SevenNet-0 (machine-learned potential) gives a neutral F interstitial in K2IrF6 (P-3m1) (27-atom cell, from the pure elements) an E_f of -0.97 eV. DFT-PBEsol gives a (11-20) film of InSSc2 (about 9 Å thick (on the ordered crystal's own axes), with Te for the outermost S) a WF of 3.42 eV. DFT-r2SCAN predicts that Ge2Si (C2221) has a G_Hill of 60.31 GPa, a Hill-averaged Young's modulus of 140.9 GPa, a Poisson's ratio (Voigt–Reuss–Hill average) of 0.168, a calculated Vickers hardness (empirical relation) of 9.107 GPa, an aggregate compressional wave velocity V_P of 5.603 km/s and a transverse sound velocity v_t of the polycrystalline aggregate of 3.540 km/s. PET-OMat-S (machine-learned potential) predicts that ZrTi3Ta2Ge4 (Amm2) has a transverse sound velocity v_t of the polycrystalline aggregate of 3.190 km/s and a Debye temperature Θ_D from the average sound velocity of 410.9 K. r²SCAN+SOC predicts that PdRu4Ti5 (P4/mmm) has an average DOS within approximately ±0.4 eV of the Fermi level of 0.598 states/eV per atom. DFT-PBEsol predicts that BIr4Mg2Sc2 (I4/mmm) has a cell volume per atom of 14.9 Å3/atom. AM05 gives the (100) surface of TiNi2Cu (Pmmn) (6.3 Å film) (remark: doubtful: it includes the strain energy of another functional's geometry) a specific surface energy of 2.34 J m⁻². HISS predicts that Bi3NbO7 (C2221) has a calculated widest DOS gap near the Fermi level E_F of 3.538 eV and a calculated HOMO-LUMO gap of 3.538 eV.